Calculations on Ba2Cu3VS6 [C2/c] with HSEsol yield a total magnetic moment per atom of 0.00 μ_B/atom.
With r2SCAN, we obtain for Hf4N [Pm-3m] a total magnetic moment per atom of 0.00 μ_B/atom.
Calculations on BaDy2Te4 [Pnma] with r2SCAN (remark: 4f moments left out) yield a total magnetic moment per atom of 0.00 μ_B/atom.
Calculations on NaCu3Sb2 [P-3m1] with r2SCAN yield a total magnetic moment per atom of 0.00 μ_B/atom.
With r2SCAN+rVV10, we obtain for MgCr2F12 [P-1] (remark: the magnetic order is undecided) a total magnetic moment per atom of 0.13 μ_B/atom.
Calculations on Pb3FeSn12Te16 [R3m] with r2SCAN+rVV10 yield a total magnetic moment per atom of 0.00 μ_B/atom.
With r2SCAN+U, we obtain for CaCrF5 [C2/c] a total magnetic moment per atom of 0.00 μ_B/atom.
Calculations on LaPd2Ga3 [P6/mmm] with PBEsol yield a total magnetic moment per atom of 0.00 μ_B/atom.
With r2SCANh, we obtain for LaGa28Al3O48 [P1] a total magnetic moment per atom of 0.00 μ_B/atom.
With r2SCAN+rVV10, we obtain for Mg2ZnSe2S [Cc] a total magnetic moment per atom of 0.00 μ_B/atom.
With r2SCAN, we obtain for ReAlGe [I4mm] a total magnetic moment per atom of 0.00 μ_B/atom.
With HSE06, we obtain for Ag2CuSbS4 [I-4] a total magnetic moment per atom of 0.00 μ_B/atom.